| crystal | symmetry | case | theory | remark | energy of substitution [eV] |
|---|---|---|---|---|---|
| BaIrZnIn | R3m | Cd-on-Zn substitution, 1 in 8 | GGA-PBEsol | - | 0.44 |
| GeSi7 | P1 | Sb substituting for Si (site 6 of 14), 1 in 28 | r²SCAN | - | 1.03 |
| MnFeCo3Ni3 | Pmmm | Cu-on-Mn substitution, 1 in 4 | PET-OMat-S (machine-learned potential) | - | 0.51 |
| MgZr4N5 | I4/m | H-on-N substitution (next to 2 Mg and 4 Zr), 1 in 15 | GGA-PBEsol | - | 3.25 |
| Sc4ZrZn | P4/mmm | Ag substituting for Zn, 1 in 4 | PET-OMat-S (machine-learned potential) | - | 0.32 |
| Ti4Mo2Ge5 | C2/c | As-on-Ge substitution (next to 2 Ge, 4 Mo and 5 Ti), 1 in 20 | SevenNet-0 (machine-learned potential) | - | -0.30 |
| NaRuBi2O6 | R3 | S-on-O substitution (3-fold site), 1 in 18 | r²SCAN | - | 2.33 |
| Hf5Ge3 | P63/mcm | Sb-on-Ge substitution, 1 in 12 | r²SCAN+SOC | doubtful: it includes the strain energy of another functional's geometry | 0.74 |
| Zr2Si | I4/mcm | Li-on-Si substitution, 1 in 8 | r²SCAN | - | 3.51 |
| K7NbAs4 | Pmn21 | Rb-on-K substitution (3-fold site), 1 in 14 | r²SCAN+D3(BJ)-ATM | doubtful: it includes the strain energy of another functional's geometry | 0.04 |
| W2Rh9Ga | P4/mmm | Ta substituting for W, 1 in 8 | PET-MAD-S 1.6 (machine-learned potential) | - | -1.54 |
| bixbyite In2O3 | Ia-3 | Ge substituting for In (site 1 of 2), 1 in 16 | r²SCAN+rVV10 | doubtful | 1.00 |
| scheelite-type SrMoO4 | - | Ag-on-Sr substitution, 1 in 4 | r²SCAN | - | 8.83 |
| Ta2RuSi2 | C2/m | As-on-Si substitution, 1 in 12 | PET-MAD-S 1.6 (machine-learned potential) | - | 1.07 |
| MgSnPAs | I212121 | Ca-on-Mg substitution, 1 in 10 | r²SCAN+D3(BJ) | - | -0.40 |
| ordered PbSe0.5Te0.5 | Pm | As-on-Te substitution (site 2 of 3), 1 in 6 | HSE | doubtful: it includes the strain energy of another functional's geometry | 1.43 |
| C | Fd-3m | Sb substituting for C, 1 in 32 | r²SCAN | - | 14.91 |
| B1 CaO | - | Ge-on-O substitution, 1 in 27 | r²SCAN | - | 10.74 |
| ThMn12-type Be12Ti | - | Hf-on-Ti substitution, 1 in 4 | r²SCAN | - | -0.07 |
| tetragonal SnO | - | Mo-on-Sn substitution, 1 in 16 | DFT-LDA | doubtful: it includes the strain energy of another functional's geometry | 2.69 |
| Cu2AlBSe4 | I-4 | Ge-on-B substitution, 1 in 4 | r²SCAN | - | 0.72 |
| monoclinic Ba2BiTaO6 | - | As-on-Bi substitution, 1 in 4 | PET-MAD-S 1.6 (machine-learned potential) | - | -0.06 |
| WAl3 | Pmm2 | Mn-on-W substitution, 1 in 8 | GGA-PBEsol | - | 0.01 |
| Ga4NAs2Sb | I-4 | C-on-N substitution, 1 in 4 | optB88-vdW | doubtful: it includes the strain energy of another functional's geometry | 1.93 |